Computed values

With HSE, we obtain for a rhombohedral RbSbTe₂(112̄0) slab in R3m (slab thickness = 4.4 Å) a conduction band minimum below the vacuum level of 2.22 eV. With r2SCAN+D3(BJ), we obtain for an orthorhombic In₂HfO₅(001) slab in Cmcm (slab thickness = 5.4 Å) a conduction band minimum below the vacuum level of 3.73 eV. With optB88-vdW, we obtain for a sheet of TlNbOBr4 in C2 (1 layer) a conduction band minimum below the vacuum level of 5.82 eV. Calculations on a monoclinic K₃BAs₂(110) slab in C2/c (slab thickness = 12.6 Å) with HLE16 yield a conduction band minimum below the vacuum level of 1.51 eV. Calculations on a 2D sheet of tetragonal CaHI in P4/nmm (1-layer) with rev-vdW-DF2 yield a conduction band minimum below the vacuum level of 2.82 eV. Calculations on a 2D sheet of ScOBr with LDA yield a conduction band minimum below the vacuum level of 4.45 eV. Calculations on an orthorhombic ordered In₀.₅Ga₀.₅Sb(110) slab in Pmc2₁ (slab thickness = 15.4 Å) with LDA yield a conduction band minimum below the vacuum level of 4.35 eV. Calculations on a 2D sheet of monoclinic ordered PtSe₁.₅Te₀.₅ in P2₁/m (1-layer) with r²SCAN yield a conduction band minimum below the vacuum level of 4.86 eV. Calculations on a CuMoO₄-III(100) slab (slab thickness = 13.9 Å) with rVV10 (remark: not the ground state) yield a conduction band minimum below the vacuum level of 5.01 eV. With HISS+SOC, we obtain for a tetragonal ordered In₀.₂Ga₀.₈Sb(100) slab in I4̄ (slab thickness = 14.7 Å) a conduction band minimum below the vacuum level of 3.94 eV. With r²SCAN, we obtain for an orthorhombic ordered Mg₀.₅Cd₀.₅S(010) slab in Pmmn (slab thickness = 7.9 Å) a conduction band minimum below the vacuum level of 3.85 eV. With r2SCAN+rVV10, we obtain for a monoclinic InGaNAs(010) slab in Cm (slab thickness = 9.2 Å) a conduction band minimum below the vacuum level of 4.57 eV.